Task: estimate the r2SCAN+rVV10 result for Al-doped rutile TiO2 with 4 Al replacing Ti and 2 O vacancies per 12 formula units (lowest arrangement found, stress-free, space group Pmma) (remark: not checked against measurements).
Answer: calculated band-gap energy 2.51 eV

Q: What does r2SCAN+rVV10 give for layered hexagonal GaN doped with 33.3 cat% In, held flat (stress-free, Ga32In16N48 SQS supercell, one configuration) (remark: the same calculation in HSE06 missed its lab check)?
A: The calculated band-gap energy (counting any defect levels) is 1.16 eV.

Task: estimate the HSE06 on r2SCAN+rVV10 geometries result for non-polar orthorhombic (Pbcn) Hf0.5Zr0.5O2 with Sc on 6.25% of the cation sites and compensating vacancies on 1.56% of the O sites (stress-free, one quasi-random Hf15Zr15Sc2O63 cell) (remark: not checked against measurements).
Answer: calculated band-gap energy (counting any defect levels) 5.35 eV

Q: What does DD-PBE0 on r2SCAN+rVV10 geometries give for anatase TiO2 ((100) film at +3% biaxial strain, space group Imma) (remark: not checked against measurements)?
A: The calculated band-gap energy is 3.57 eV.

Q: What does hybrid DFT (HSE06) give for monoclinic (P21/c) Hf0.5Zr0.5O2 with Al on 3.12% of the cation sites, Sc on 3.12% of the cation sites and compensating vacancies on 1.56% of the O sites (stress-free, one quasi-random Hf15Zr15AlScO63 cell) (remark: not checked against measurements)?
A: The calculated band-gap energy (counting any defect levels) is 5.34 eV.

Q: What does r2SCAN+rVV10 give for tetragonal (P42/nmc) HfO2 with Sn on 6.25% of the cation sites (clamped to the polar phase's (111) plane at 0% biaxial strain, in its own lowest orientation, one quasi-random Hf30Sn2O64 cell) (remark: not checked against measurements; the tetragonal cell is distorted, and is tetragonal only on average)?
A: The calculated band-gap energy (counting any defect levels) is 4.82 eV.

Task: estimate the HSE06 on r2SCAN+rVV10 geometries result for cadmium-doped wurtzite ZnO (4.17% of cation sites) (stress-free, Zn46Cd2O48 SQS supercell, one configuration) (remark: this method missed its lab check).
Answer: calculated band-gap energy (counting any defect levels) 2.46 eV

Q: What does DD-PBE0 on r2SCAN+rVV10 geometries give for Al-doped, O-deficient anatase TiO2 (2 Al_Ti + 1 V_O in 8 f.u.) (SQS, no configurational averaging, zero stress, space group: P-1) (remark: not checked against measurements; the anatase cell is partly reconstructed)?
A: The calculated band-gap energy is 4.48 eV.

Task: estimate the HSE06 on r2SCAN+rVV10 geometries result for antipolar orthorhombic (Pbca) Hf0.5Zr0.5O2 with Si on 12.5% of the cation sites (stress-free, one quasi-random Hf14Zr14Si4O64 cell) (remark: not checked against measurements).
Answer: calculated band-gap energy (counting any defect levels) 5.19 eV

Q: What does DD-PBE0 on r2SCAN+rVV10 geometries give for a perovskite cell of 8 SrTiO3 units with 3 of its strontium atoms replaced by barium (one SQS supercell relaxed to zero stress, Cm symmetry) (remark: not checked against measurements)?
A: The calculated band-gap energy is 3.52 eV.

Task: estimate the DFT (r2SCAN) result for ZrO2 + 12.5 at.% B (cation basis), orthorhombic Pbca, antipolar, with 3.12% of O sites empty to balance the dopant charge (stress-free, Zr28B4O62 SQS supercell, one configuration) (remark: not checked against measurements).
Answer: calculated band-gap energy (counting any defect levels) 4.02 eV

Task: estimate the DFT (PBEsol) result for monoclinic HfO2 (P21/c) alloyed with Si at 6.25% of the metal sites (on a (001) polar-phase template at -2% epitaxial strain, in its own energetically favored orientation, one Hf30Si2O64 quasirandom configuration) (remark: not checked against measurements).
Answer: calculated band-gap energy (counting any defect levels) 3.71 eV